DFT results

one-shot HSE06 on r2SCAN+rVV10 orbitals and geometries gives a free-standing (100) film of 6 cation layers cut from antipolar orthorhombic (Pbca) Hf0.5Zr0.5O2 (indexed on a 10.0 × 5.2 × 5.1 Å cell, Hf and Zr in alternate planes, with 3 H2O taken up on each face per 27 Å² cell) (remark: not checked against measurements; the bare film is only metastable; some molecules are loosely bound and turn easily; sensitive to the arrangement of H) an IP − IP_bare (each from the bulk valence band edge and averaged over both faces) of -1.33 eV.